DFT results

| formula | space group | case | method | remark | result |
|---|---|---|---|---|---|
| ZrTi3Fe2As3 | Amm2 | - | PBEsol | - | K_0 166 GPa |
| In7AlAs8 | R3m | neutral Vac_As defect (site 7 of 8), 48-atom cell | PBEsol | doubtful: the moment doesn't fit the electron count, so bands are partly filled on this k-mesh | net magnetic moment of the simulation cell (spin only) 0.631 μB; largest single-site spin moment (m_max) 0.059 μB |
| AgInBi(110) | F-43m | 7.2 Å film | r2SCAN+SOC | - | γ_surf 0.4 J/m^2 |
| Pb4AsI5 | P-1 | neutral As_i defect, 30-atom cell, from the pure elements | LDA | doubtful: it includes the strain energy of another functional's geometry | formation enthalpy 0.8 eV |
| Pt2In3 | P-3m1 | Cd_In defect (11-fold site), 1 in 18 | MACE-MPA-0 (machine-learned potential) | - | substitutional energy 0.2 eV |
| La4Si2Sb | I-42d | Ge_Si defect, 1 in 8 | HSE06 | - | electronic DOS in a window of about ±0.4 eV centered on the Fermi energy 0.604 states/eV per atom |
| K5AuI4 | I4/mmm | neutral Vac_K defect (next to 6 I), 30-atom cell, from the pure elements | r²SCAN | - | formation enthalpy 4.6 eV |
| Y2Fe2CSn2(010) | C2/m | 8.1 Å film | PBEsol | - | γ_surf 1.8 J/m^2 |
| Y2Pt3ZnGa4 | C222 | - | HISS | - | electronic DOS in a window of about ±0.4 eV centered on the Fermi energy 0.395 states/eV per atom |
| Zr2Ti3VN8 | Cm | - | r²SCAN | - | electronic DOS in a window of about ±0.4 eV centered on the Fermi energy 0.119 states/eV per atom |
| MgLa2Zn3In4 | C222 | Ge substituting for In (site 2 of 3), 1 in 12 | r2SCAN+rVV10+SOC | - | substitutional energy 0.3 eV |
| InSnSe3 | P-1 | (001) surface, 21.6 Å film | optPBE-vdW | - | electronic DOS in a window of about ±0.2 eV centered on the Fermi energy 0.235 states/eV per atom |
| OsTlO3 | R-3 | - | HSE06 | - | calculated E_gap 0.2 eV |
| MgRhSi2 | Cmcm | - | PBEsol | - | wavenumber of the lowest-lying optical phonon at the Brillouin zone centre (negative if imaginary) 126.6 cm^-1 |
| In2Ga2Se3Te | - | neutral Se vacancy (site 3 of 3) in a sheet, 32-atom cell | WC | doubtful | conduction band minimum below the vacuum level 4.5 eV |
| CoCuAl3(11-20) | R3m | 6.8 Å film | HSE06 | - | electronic DOS in a window of about ±0.2 eV centered on the Fermi energy 0.303 states/eV per atom; spin polarisation of the electronic states near the Fermi level 15.70 %; largest single-site spin moment (m_max) 1.917 μB |
| La2Pt3AgGe4 | C222 | Sb_Ge defect (site 3 of 3), 1 in 12 | r²SCAN | - | a-axis lattice constant 6.280 Å; lattice parameter b 6.288 Å; lattice constant c 10.17 Å; mean dopant–neighbour distance over the 5 closest atoms 2.748 Å; per-atom volume change ΔV/V_0 1.455 % |
| Au3In | Pmmn | - | HSE06 | - | electronic DOS in a window of about ±0.2 eV centered on the Fermi energy 0.262 states/eV per atom |
| Sn2NiF6(10-10) | P-3 | 5.1 Å film | PBEsol+U | doubtful: it includes the strain energy of another functional's geometry | γ_surf 0.4 J/m^2 |
| Mg5Pt20Zn13Sn2 | I4 | close pair | PBEsol | doubtful | E_int of the pair (< 0 for attraction) 0.273 eV |
| Na3Sr3P2Sb | P-62m | - | MACE-MPA-0+D3(BJ) (machine-learned potential) | - | K_0 40 GPa |
| Ba4PtPd2 | I-42d | Al_Pt defect, 1 in 4 | HSE06 | - | electronic DOS in a window of about ±0.4 eV centered on the Fermi energy 0.470 states/eV per atom |
| LiScTi2O6 | Pmc21 | neutral Ti-on-Sc antisite, 40-atom cell | HSE06 | - | average outward relaxation of the first-neighbor shell around the defect -0.029 Å; largest displacement of a host atom 0.055 Å |
| Mg3N2 | P63/mmc | (10-10) surface, 9.0 Å film | r²SCAN | - | γ_surf 1.4 J/m^2 |
| BaTiPN | P4/nmm | - | r²SCAN | - | electronic DOS in a window of about ±0.4 eV centered on the Fermi energy 0.128 states/eV per atom; energy relative to the composition-weighted average of BaTiN2 and BaTiP2 in their P4/nmm forms 141.4 meV/atom |
| Cs3MnI5 | I4/mcm | neutral I interstitial, 36-atom cell | r2SCAN+rVV10 | - | net magnetic moment of the simulation cell (spin only) 19 μB; largest single-site spin moment (m_max) 4.512 μB |
| GaTaO4 | Pbcn | - | HSE06 | - | calculated smallest direct gap 4.715 eV |
| AuSnAs(100) | C2 | 13.3 Å film | HSE06 | - | calculated E_gap 0.0 eV |
| Ti5Mo5Ge3Si3 | Cm | neutral Mo_Ti defect (next to 3 Ge, 1 Mo and 2 Si), 32-atom cell, from the pure elements | PBEsol | - | formation enthalpy 1.2 eV |
| La2Rh2Zn | - | (001) thin film, about 12 Å thick (on the ordered crystal's own axes), with Pt for the outermost Rh | PBEsol | - | mean NN distance 2.672 Å; separation of the outermost nuclei along the surface normal 10.67 Å; nearest-neighbour separation between a substitutional atom and the host film 2.496 Å |
| MnCoPt4Ni8 | P-1 | - | PBEsol | - | mean Mn–neighbor distance (12 nearest neighbors) 2.631 Å |
| TiNiAl2 | Cmcm | - | HSE06 | - | electronic DOS in a window of about ±0.2 eV centered on the Fermi energy 0.380 states/eV per atom |